Calculated properties

α-cadmium(II) sulfate, (100) surface, 13.2 Å film | PBE | IP 7.62 eV
Mg2CdZnO4 in R3m, (11-20) surface, 7.8 Å film | PBE | IP 5.81 eV
cubic boron phosphide, (110) surface, 16.0 Å film | r²SCAN+D3(BJ) | IP 5.68 eV
NaPSn in P6₃mc, hexagonal, (112̄0) surface, 7.9 Å film | PBE | IP 3.74 eV
beta-germanium monotelluride, (100) surface, 17.9 Å film | PBEsol+SOC | IP 4.31 eV
alpha-stannous oxide in P4/nmm, tetragonal, freestanding sheet, 3 layers | rVV10 | IP 4.48 eV; vs experiment: SnO (P4/nmm): ionisation energy = 4.65 eV (film, p-type, measured in air, photoelectron spectroscopy in air)
AsBGa₂Sb₂ in Imm2, orthorhombic, (100) surface, 4.0 Å film | PBE+D3(BJ) | IP 4.76 eV
BiSb₃Te₆ in Cm, monoclinic, freestanding sheet, 2 layers | PBEsol+D3 | IP 4.78 eV
NbO₅Ta in Pmn2₁, orthorhombic, (100) surface, 7.7 Å film | PBEsol | IP 6.54 eV
baddeleyite (zirconium oxide), (001) surface, 5.2 Å film | HSE06@PBE | IP 8.32 eV
CuPt-ordered InGaSb2 in R3m, (11-20) surface, 4.4 Å film | LDA | IP 5.01 eV
InGa4As5 in I-4, (100) surface, 13.7 Å film | PBEsol | IP 4.97 eV
C₂HfSi in R3m, rhombohedral, (112̄0) surface, 5.0 Å film | r2SCAN | IP 3.77 eV
BiSbTe3 in C2/m, sheet, 2 layers | LDA | IP 5.08 eV
Cu₂S₂Sr in I4/mmm, tetragonal, (100) surface, 11.2 Å film | r²SCAN+D3(BJ)-ATM | IP 3.85 eV
Janus SSeSn in P3m1, trigonal, freestanding sheet, 2 layers | LDA (remark: doubtful) | IP 6.53 eV
tolbachite (cupric chloride) in C2/m, monoclinic, freestanding sheet, 1 layer | PBE | IP 6.60 eV
InGaAlAs3 in P3m1, (11-20) surface, 4.2 Å film | HSE06 | IP 5.76 eV
CdO₂Zn in R3m, rhombohedral, (112̄0) surface, 5.1 Å film | r2SCAN | IP 5.74 eV
Al₂CS in R3m, rhombohedral, (112̄0) surface, 10.4 Å film | PBE | IP 4.77 eV
wurtzite MgO in P63mc, (10-10) surface, 14.3 Å film | MS2 | IP 5.46 eV; vs experiment: MgO (Fm-3m): ionisation energy = 6.7 eV (MIES)
HfSSe in Cm, monoclinic, freestanding sheet, 2 layers | r²SCAN+D3(BJ) | IP 6.24 eV
HgZnTe2 in R3m, (11-20) surface, 4.4 Å film | PBEsol | IP 5.21 eV
Ga₂InSb₃ in Imm2, orthorhombic, (010) surface, 6.7 Å film | PBE | IP 4.58 eV